Calculated properties

| Formula | Symmetry | System | Theory | Remark | Result |
|---|---|---|---|---|---|
| GaO | Imm2 | T = 300 K | r2SCAN meta-GGA | - | lattice thermal conductivity (a) 44 W/(m K); lattice thermal conductivity (b) 23 W/(m K); lattice thermal conductivity (c) 32 W/(m K) |
| NaY3SiS7 | P6_3 | T = 300 K | r2SCAN meta-GGA | - | lattice thermal conductivity 2.0 W/(m K); isotopically pure lattice thermal conductivity 2.0 W/(m K); lattice thermal conductivity in 100 nm grains 1.5 W/(m K); lattice thermal diffusivity 1.1 mm²/s; isochoric heat capacity 1.80 MJ/(m³ K); heat capacity weighted anharmonic linewidth percent of frequency 1.8 |
| CrSnO2 | P6_3/mmc | T = 600 K | r2SCAN+U | metallic, and in good metals electrons carry most of the heat; the lattice part leaves out scattering by electrons, so may be too high | lattice thermal conductivity 11 W/(m K); isotopically pure lattice thermal conductivity 11 W/(m K); lattice thermal conductivity in 100 nm grains 8.6 W/(m K); lattice thermal diffusivity 3.8 mm²/s; isochoric heat capacity 2.93 MJ/(m³ K); heat capacity weighted anharmonic linewidth percent of frequency 4.5 |
| MgCdSi2As4 | I-4 | T = 600 K | r2SCAN meta-GGA | - | lattice thermal conductivity (a) 4.7 W/(m K); lattice thermal conductivity (b) 4.7 W/(m K); lattice thermal conductivity (c) 4.3 W/(m K) |
| LaV(PO4)2 | C2 | at 300 K | r2SCAN+U | - | lattice thermal conductivity 3.0 W/(m K); isotopically pure lattice thermal conductivity 3.0 W/(m K); lattice thermal conductivity in 100 nm grains 2.3 W/(m K); lattice thermal diffusivity 1.4 mm²/s; isochoric heat capacity 2.17 MJ/(m³ K); heat capacity weighted anharmonic linewidth percent of frequency 2.9 |
| PtSnS | Pca21 | at 300 K | r2SCAN meta-GGA | - | lattice thermal conductivity (a) 13 W/(m K); lattice thermal conductivity (b) 11 W/(m K); lattice thermal conductivity (c) 15 W/(m K) |
| Zn2GaSbO6 | R3 | T = 600 K | r2SCAN meta-GGA | - | lattice thermal conductivity (a) 3.5 W/(m K); lattice thermal conductivity (b) 3.5 W/(m K); lattice thermal conductivity (c) 3.7 W/(m K) |
| NaSr3TaO6 | R-3c | T = 600 K | r2SCAN meta-GGA | - | lattice thermal conductivity 2.2 W/(m K); isotopically pure lattice thermal conductivity 2.2 W/(m K); lattice thermal conductivity in 100 nm grains 1.9 W/(m K); lattice thermal diffusivity 0.83 mm²/s; isochoric heat capacity 2.70 MJ/(m³ K); heat capacity weighted anharmonic linewidth percent of frequency 5.7 |